Computed values

[HSE06] HfZr3Co4Pt4In4 (P-43m), spins tetrahedral (remark: doubtful): energy relative to the parallel start = 2.377 meV per Co atom
[HSE06] Cu₃Co (Pm-3m, No. 221), ↑↑↓↓ spin order (remark: doubtful): energy relative to the parallel start = -12.46 meV per Co atom
[optB86b-vdW] CoRh₄Si₂ (R-3m, No. 166), 120° spiral spin structure (remark: doubtful): energy relative to the parallel start = -14.76 meV per Co atom
[MS1] CoIr₂W (I4/mmm, No. 139), up-down-up-down spin configuration (remark: doubtful): energy relative to the parallel start = 154.4 meV per Co atom
[r2SCAN] TlCoCl3 (P63/mmc), spins up-down-up-down (remark: doubtful: the cells may be in different spin or electronic states, so their differences needn't come from the stated change): energy relative to the parallel start = 319.6 meV per Co atom
[PBEsol] CoNa₂F₂Cl₂ (C2/m, No. 12), ↑↑↓↓ spin order (remark: doubtful: the cells may be in different spin or electronic states, so their differences needn't come from the stated change): energy relative to the parallel start = -41.16 meV per Co atom
[LDA] RuIr3Co4 (C2/m), spins 120° spiral (remark: doubtful): energy relative to the parallel start = 29.67 meV per Co atom
[LDA] PtCoIr₂ (P4mm, No. 99), 90° spiral spin structure (remark: doubtful): energy relative to the parallel start = 40.18 meV per Co atom
[MS-PBEl] Co₄RhNb (F-43m, No. 216), ↑↑↓↓ spin order (remark: doubtful): energy relative to the parallel start = 169.4 meV per Co atom
[PBEsol] CdCo₃Ca₂ (R-3m, No. 166), ↑↑↓: energy relative to the parallel start = 127.7 meV per Co atom